## Ag2 Sr1 Zn1 (Pnma, #62)
DFT (r2SCAN) results
ε′(633 nm): -12
absorptive part ε_2 of the complex permittivity for 633 nm light: 15

## Cu1 O7 P2 Zn1 (P-1, #2)
r2SCAN+U results
electric field gradient (EFG) V_zz at copper nuclei: -17.8 ×10²¹ V/m²
Cu-site field-gradient asymmetry parameter: 0.35
Cu NQCC (absolute value): 94.5 MHz
highest zero-field quadrupole resonance frequency of the Cu nuclei: 48.2 MHz
electric field gradient (EFG) V_zz at zinc nuclei: 4.68 ×10²¹ V/m²
Zn-site field-gradient asymmetry parameter: 0.50

## Al1 Co2 Ga1 Ni2 Ti2 (P-4m2, #115)
DFT (r2SCAN) results
fractional change in magnetic moment per fractional change in volume: 0.42
bulk modulus: 176 GPa

## Cl2 Cr1 F1 Ga1 (P4/mmm, #123)
r2SCAN+U results
nearest-neighbour Cr–F distance: 1.94 Å
nearest-neighbour Cr–Cl distance: 2.57 Å
nearest-neighbour Ga–Cl distance: 3.22 Å